BaPdSn (P213) by DFT-r2SCAN → cell parameter a 7.157 angstrom
CaCuGe$_2$Pt (I-4m2) by DFT-r2SCAN → cell parameter a 4.211 angstrom, length of lattice vector c 10.22 angstrom, density 8.139 g/cc, mean nearest-neighbour (NN) spacing 2.626 angstrom, separation of the closest pair of atoms 2.475 angstrom